{"compound": "silicon oxycarbide (amorphous, 9 at% C, 0 at% H, model formula Si42C10O64)", "system": "reaction Si-C + H2O → Si-OH + H-C of one molecule with one Si-C bond, arithmetic mean across 3 typical bonds", "method": "rev-vdW-DF2 on r2SCAN+rVV10 geometries", "remark": "the same calculation in r2SCAN+rVV10 missed its lab check on reaction energies; the glass is a bond-switching model", "reaction energy (from the free gas and the empty glass, negative if favourable) [eV]": 0.72}